Computed values

compound, symmetry, case, theory, remark, result
amorphous In-Ga-Zn oxide (In:Ga:Zn = 3:2:1), -, "O atom (bonded to 3 In and 1 Zn; 2.79 Å from the defect) at an O vacancy with one H 2.4 Å away (charge -1; as H on metal; the missing O was bonded to 1 In, 1 Ga and 2 Zn; the metals nearest to the vacant site are In at 1.7 Å, In at 1.9 Å, Ga at 2.5 Å, In at 2.5 Å and In at 3.4 Å)", LAK on r2SCAN geometries, "such values missed their lab check; a learned potential made the glass; it may ionize in a larger cell; metals trap two of the electrons, and in HSE06 such forms are almost never as stable as charge +1", oxygen-17 quadrupolar coupling C_Q -1.94 MHz
interstitial S in the Ti(0001) subsurface, -, "1.9 S atoms/nm², lowest-energy site within 2.15 Å below the surface", r2SCAN+rVV10 on rescaled rev-vdW-DF2 geometries, "the same calculation in rev-vdW-DF2 missed its lab check on pure metals; magnetic, but relaxed without spin", reaction energy for H2S(g) → S(absorbed) + H2(g) (negative if exothermic) -2.34 eV; energy referenced to sulfur adsorbed on the surface 1.39 eV
SiH2I on Co/Si-terminated CoSi(100) with preadsorbed acac (2.6 nm⁻²), -, "1.56 nm² cell, acac: acetylacetonate", r2SCAN+rVV10//rev-vdW-DF2, the same calculation in rev-vdW-DF2 missed its lab check on clean surfaces; the slab's lower magnetic state isn't used, "reaction energy to form it from the gases SiH4, HI and H2 -1.42 eV"
polar orthorhombic (Pca21) Hf0.25Zr0.75O2 with Ca on 6.25% of the cation sites and compensating vacancies on 3.12% of the O sites, -, "stress-free, one quasi-random Zr23Hf7Ca2O62 cell", r2SCAN+rVV10, -, mean Z* of Ca 2.54 e; mean Z* of Zr 5.29 e; mean Z* of Hf 5.20 e; mean Z* of O -2.63 e
amorphous In-Ga oxide (In:Ga = 1:5), -, "Ga atom (bonded to 5 O; 3.82 Å from the defect) at an O vacancy holding one H (charge -1; as H on metal; the missing O was bonded to 1 In and 2 Ga; nearest metals Ga at 1.8 Å, In at 2.1 Å, Ga at 2.1 Å, Ga at 3.4 Å and Ga at 3.6 Å)", HSE06 on r2SCAN geometries, "such values missed their lab check; a learned potential made the glass; metals trap two of the electrons, and in HSE06 such forms are almost never as stable as charge +1", ⁷¹Ga quadrupole coupling constant (C_Q) -12.8 MHz
clean (0001) surface of AlN with aluminum adatoms in a 2×2 pattern, -, "reaction SiH2Cl2(g) → SiH2Cl* + Cl* (dissociative adsorption; SiH2Cl goes to the Al rest atom and Cl to the Al adatom) at an adatom and the nearest rest atom (bare Al and bare Al), simulation cell of area 1.00 nm²", RPBE//r2SCAN+rVV10, not checked against measurements; other bonds change too; the product isn't quite the equation's, product energy relative to the isolated reactants -2.86 eV
hydroxylated (-111) face of monoclinic-phase HfO2 with singly coordinated OH at 2.3 nm⁻² and bridging OH at 2.3 nm⁻², -, "loss peak (mostly the O-H stretch of hydrogen-bonded OH bonded to two Hf) in the infrared difference spectrum (after less before, reacting groups only, field normal to the surface, 20 cm-1 line width) of the step O-H* + InMe3 → O-InMe2* + CH4, simulation cell of 1.3 nm²", r2SCAN+rVV10, such values missed their lab check in r2SCAN+rVV10; noisy force constants; the product may have lower forms, harm. freq. 3112 cm-1
interstitial H in amorphous In-W-Zn-O with an In:W:Zn atomic ratio of 3:1:2, -, "structure 6, 155 atoms per cell", DD-PBE0 + transition-state theory with r2SCAN prefactors, "a learned potential made the glass; the activation energy is too high, to judge by measurements on In-Ga-Zn oxides", "activation energy of the defect diffusion coefficient, charge +1, 100–400 °C 1.17 eV; log10 of the diffusion prefactor in cm²/s (charge +1, 100 to 400 °C) -1.3"
beta-gallium oxide, C2/m, "magnesium–nitrogen defect pair (Mg_Ga–N_O), charge +3, spin 1/2, on the O site with 3 Ga at a mean 1.91 Å and the Ga site with 6 O at a mean 2.00 Å, about C1 symmetry, nucleus: Mg with 5 O at 1.93 to 2.17 Å, part of the defect, 2.62 Å from the atom with the most spin", HSE06, the isotropic part lacks core polarization, ²⁵Mg isotropic hyperfine coupling constant 0.60 MHz; ²⁵Mg axial hyperfine parameter b (A∥ = a + 2b) 0.17 MHz
WSi2, I4/mmm, "Zr on Si's site, rich limits set by the pure elements or spontaneous vacancies, ignoring other compounds", RPBE on r2SCAN geometries, not checked against measurements; may not be converged with the cell's size, "Zr impurity formation energy in the W-rich limit, referenced to bulk Zr 1.74 eV; Zr impurity formation energy in the Si-rich limit, referenced to bulk Zr 2.20 eV"
reaction Mo(C6H6)2* → Mo(cyclo[CCHCHCHCHCH])(C6H6)* + H* on Si-terminated tetragonal MoSi2(112) precovered with 6.1 Cl per nm², -, A = 1.65 nm², harmonic transition-state theory on r2SCAN+rVV10//rev-vdW-DF2, "the same calculation in rev-vdW-DF2 missed its lab check on clean surfaces' barriers; the surface itself rearranges; includes a transfer of charge that depends on the cell, and is probably overstated; the layer rearranges into a higher form than its reference, and a lower one may exist; the search may have missed a lower arrangement of the layer; may include a further rebuilding of the surface; only an estimate, as no saddle converged; may be too fast, as any rise to the separated fragments isn't counted", log10 of the forward rate constant in s⁻¹ at 200 °C -2.5; log10 of the forward rate constant in s⁻¹ at 300 °C -0.1; log10 of the forward rate constant in s⁻¹ at 400 °C 1.6
β-Si3N4(0001) surface with 6.0 NH2/nm² and 6.0 NH/nm², -, "reaction N-SiH2Cl* + NH3 + NH3 → N-SiH2(NH2)* + NH3·HCl (co-reactant's ligand exchange; following N-H* + SiH2Cl2 → N-SiH2Cl* + HCl; the grafted Si is bonded to one NH of the surface), surface supercell of 1.50 nm²", r2SCAN+rVV10, -, "zero-point correction to Ea from the adsorbed state 0.01 eV; zero-point correction to ETS, with the separated reactants as the zero of energy 0.17 eV; zero-point correction to the co-adsorption energy of both molecules before reaction 0.16 eV"
free-standing α-PbO2-type (Pbcn) GeO2(100) slab with 6 cation layers, -, "planes indexed using lattice constants 4.3, 5.3, 4.8 Å, after adsorption of 1 HF on each face of the 25 Å² cell", r2SCAN+rVV10, not checked against measurements, "surface energy per unit area (mean of both faces, relative to the crystal and free HF at 0 K) 0.60 J/m^2; energy with respect to bulk rutile (P42/mnm) and gas-phase HF at 0 K 258.7 meV per cation; energy of the parent bulk crystal relative to bulk rutile (P42/mnm) 99.7 meV per cation; E_ads per HF on the clean slab (negative if exothermic) -2.381 eV"
pristine Cu(100), -, "surface Cu atom (bonded to 8 Cu, and to Si of the adsorbate; level with the adsorbate-free surface's top heavy atom) beside reacted SiCl4 (split into Cl3Si (on Cu) and Cl (on Cu)), areal coverage of 0.99 per square nanometer", PBEsol ΔSCF on r2SCAN+rVV10 geometries, "its lab check passed, but had no case like this; other products may be lower", BE(Cu 2p3/2) relative to the Fermi edge with single-line experimental calibration 933.14 eV; Cu 2p3/2 binding energy shift relative to the substrate peak 0.33 eV
HF2⁻ attack on a Zr(OH)3-OZr(OH)3 cluster representing ZrO2 with Zr–O bond rupture in aqueous medium, -, "4 extra explicit H2O, [etchant] = 1 M, incoming ligand coordinates to the metal first", ωB97M-V/C-PCM//B3LYP-D4, "this method missed its lab check; includes the metal's uptake of water; the metal may hold too few waters; forms with a further bridge, which can be much lower, were left out", ΔG(separated reactants → product complex) at 25 °C -204.0 kJ/mol
bare Ru(0001), -, "band of the bend of SiH bonded to three Ru (mixed with the antisymmetric stretch of H bonded to Ru and Si; the 2nd highest in wavenumber of 3 such; one mode per cell) at the reacting site before the step Cl* + SiH3* → SiH3Cl (earlier: SiH3Cl dissociates at its bond to Cl), 1.0 nm² cell", r2SCAN+rVV10, -, band composition (share of the assigned motion) 65 %
"hydroxylated α-cristobalite SiO2(101) (single silanols, 4.9 OH/nm²)", -, "band of the O-H stretch of weakly hydrogen-bonded OH bonded to Si (the higher in wavenumber of 2 such; 4 modes per cell) at the reacting site after the step O-MoOCl3* + H2O → O-MoOCl2(OH)* + HCl (earlier: MoOCl4 binds at O-H and loses Cl as HCl), simulation cell of 1.6 nm²", r2SCAN+rVV10, the product may have lower forms, mean bond distance of the stretching bonds 0.967 Å; Cartesian spring constant between the bonded atoms along the internuclear axis 47.9 eV/Å²; hydrogen-bonded H···O separation 2.43 Å
hexagonal boron nitride, -, "boron monovacancy, N↑ − N↓ equivalent to 1 μB at q = 0 and 2 μB at q = -1", DD-r2SCAN, "may be a broken-symmetry spin state; from an extrapolated curve; such barriers missed their lab check, and real ones can be far lower", "classical hole trapping barrier from configuration-coordinate potential energy curves, defect charge -1 before capture 2.23 eV"
CH2OH adsorbed on the Al/Ru-terminated RuAl(110) surface, -, -, r2SCAN+rVV10//rev-vdW-DF2, the same calculation in rev-vdW-DF2 missed its lab check; the slab's lower magnetic state isn't used, "reaction energy to form it from the gases CH4, H2O and H2 0.88 eV"
rutile tin dioxide, -, "aluminum–aluminum defect pair (Al_Sn–Al_Sn), charge 0, spin 1, about C1 symmetry, nucleus: Al with 6 O at 1.87 to 2.17 Å, part of the defect, 2.17 Å from the atom with the most spin", DD-PBE0 on HSE06 geometries, the isotropic part lacks core polarization, ²⁷Al isotropic hyperfine coupling constant -5.45 MHz; ²⁷Al anisotropic hyperfine constant b (A∥ = a + 2b) 0.51 MHz
wurtzite gallium nitride, P6_3mc, "ruthenium at the gallium position, charge 0, spin 1/2, about Cs symmetry, nucleus: Ga with 4 N at 1.91 to 1.95 Å, 3.25 Å from the atom with the most spin, mean of 2 alike", r2SCAN on HSE06 geometries, -, ⁶⁹Ga quadrupolar coupling constant CQ -4.92 MHz; spin-up minus spin-down electron count in the atom's Voronoi cell 0.013 electrons
substitutional Rh at the Si site 3.4 Å below the Si/Ti-terminated TiSi(210) surface, -, lattice constants b < c < a, rev-vdW-DF2, -, Rh height above the topmost atoms of the clean surface -3.34 Å; Rh off-centering distance 0.07 Å; distance between Rh and the closest Si atom 2.39 Å; distance between Rh and the closest Ti atom 2.50 Å; AIM atomic charge q_Rh -1.70 e; maximum host-atom displacement 0.08 Å
diamond cubic silicon, Fd-3m, "nitrogen–oxygen defect pair (N_Si–O_i), N↑ − N↓ equivalent to 0 μB at q = +1 and 1 μB at q = 0", HSE06, -, (1+/0) CTL above the VBM 0.30 eV; donor ionization energy (1+/0) 0.84 eV
tetragonal iridium oxide, P4_2/mnm, "rutile-type, [010] shear of (001) planes, otherwise stress-free", r2SCAN, "run without spin, though a magnetic state lies lower at the highest stress", strain energy at 36.8% shear strain 565.9 meV/atom; strain energy at 38.5% shear strain 617.5 meV/atom
gaseous Co(py), -, name: (pyridine)cobalt, ωB97M-V//ωB97X-D3(BJ), not checked against measurements; a ground state's spin is unsure; spin-contaminated, EA (adiabatic) 0.61 eV
amorphous Ga-Zn mixed oxide with a molar Ga-to-Zn ratio of 5:1, -, "Ga atom (with a share of the trapped electrons; neighbours O at 1.84, 1.89 and 1.92 Å; nearest metal Ga at 2.45 Å; 1.56 Å from the defect) at an O vacancy (charge 0; the missing O was bonded to 2 Ga and 1 Zn; nearest metals Ga at 1.6 Å, Ga at 1.6 Å, Zn at 2.3 Å, Ga at 2.9 Å and Ga at 3.2 Å)", r2SCAN, such values missed their lab check; a learned potential made the glass, ⁷¹Ga quadrupole coupling constant (C_Q) 20.7 MHz; electric-field-gradient (EFG) asymmetry η 0.49
amorphous In-Zn oxide (In:Zn = 1:2), -, "O atom (bonded to 1 In and 3 Zn; 2.54 Å from the defect) at interstitial H (charge -1; as H on metal; nearest metals In at 1.9 Å, Zn at 2.0 Å, In at 2.2 Å, In at 3.2 Å and In at 3.2 Å)", r2SCAN, such values missed their lab check; a learned potential made the glass; usually not the lowest form at this charge, oxygen-17 quadrupolar coupling C_Q -2.87 MHz; electric-field-gradient (EFG) asymmetry η 0.54
"N adsorbed on clean Ag(111), coverage 4.6 nm⁻²", -, "reaction 1/2 N2(g) → N(surface), cell area 0.86 nm²", r2SCAN+rVV10, "this method missed its lab check; a rebuilt layer, which a real surface needn't reach", "coverage-averaged reaction energy, 0 → this coverage 2.60 eV; average reaction energy from 3.5 per nm² to this coverage 2.39 eV"
dissociation of Ti(CH3)Cl3* into Ti(CH3)Cl2* and Cl* on the Si-terminated C54 TiSi2(111) surface precovered with 5.9 I atoms/nm², -, A = 1.36 nm², rev-vdW-DF2, this method missed its lab check on clean surfaces' barriers; the layer has a lower arrangement that the search missed; it binds differently on the clean surface, "coverage-induced shift of the transition-state energy from its clean-surface value, both relative to the gas phase 0.24 eV"
gas-phase protolysis SiH(N(CH3)2)3 + HI → SiHI(N(CH3)2)2 + HN(CH3)2, -, -, ωB97M-V//ωB97X-D3(BJ), -, enthalpy change of the reaction at 298 K -20.0 kJ/mol; free enthalpy of reaction ΔrG at 100 °C and 1 bar -33.8 kJ/mol; free enthalpy of reaction ΔrG at 200 °C and 1 bar -37.4 kJ/mol; free enthalpy of reaction ΔrG at 300 °C and 1 bar -40.9 kJ/mol; free enthalpy of reaction ΔrG at 400 °C and 1 bar -44.3 kJ/mol
near-interface O vacancy with incorporated H in the SiO2/Si(001) stack, -, "z = 5.3 Å into amorphous SiO2, with z = 0 at interface 1", HISS, one site in one model; not checked against measurements, "binding energy Eb referenced to an isolated H atom, positive for a bound state, with the defect charge unchanged at +1 5.20 eV; binding energy Eb referenced to an isolated H atom, positive for a bound state, with the defect charge unchanged at 0 0.89 eV; energy required to remove H as a free atom with EF at the top of the Si valence band 2.05 eV; H detachment energy to a free atom (electron chemical potential at Si midgap, positive if bound) 1.35 eV; hydrogen binding energy referenced to the free atom for a Fermi level at the silicon conduction band edge (positive when bound) 0.89 eV"
cubic Mg3CdTe4, P-43m, "arsenic at the magnesium position, atomically ordered alloy, growth limit most favourable to defect formation, arsenic and magnesium chemical potentials of 0 and -1.96 eV, respectively, measured from the elements", r2SCAN+rVV10 with HSE06 band edges, an unsure finite-size correction; not checked against measurements, formation energy E_f of the defect with charge -3 for a Fermi level at the top of the valence band 9.56 eV